DFT results

Compound  Space group  Functional  E$_{surf}$ [J m-2]
(010) barium metaniobate surface  Pbam  DFT-r2SCAN  0.8